First-principles data

| Formula | Symmetry | System | Theory | Remark | Highest zone-center phonon [cm⁻¹] |
|---|---|---|---|---|---|
| MnAu2 | I4/mmm | - | HISS | without LO-TO splitting | 176 |
| YRuIr | Imma | +1.5% biaxial strain in the (001) plane | PET-OMAD-S (machine-learned potential) | without LO-TO splitting | 236 |
| NaAgF2 | P21/m | - | DFT (PBEsol) | without LO-TO splitting | 297 |
| NaRbK2OI2 | I4mm | - | DFT (r2SCAN) | without LO-TO splitting | 353 |